## Ta<sub>5</sub>In<sub>3</sub> (Im-3m, #229)
DFT-PBE results
remark: doubtful: it includes the strain energy of another functional's geometry
mixing energy relative to Ta and In in the Im-3m structure: 367.8 meV/atom